Ta replacing Si in beta-silicon nitride [P6_3/m, no. 176] (spin magnetic moments of 0 and 1 μB in charge states -1 and -2, respectively) was studied in HISS + one-dimensional multiphonon theory with HSE06 coupling (remark: the spin is unsure; other routes probably dominate; such values missed their lab check badly, and real capture can be far faster), where its electron capture cross section by direct multiphonon emission at 300 K for the defect in charge state -1 equals 2.5e-20 cm².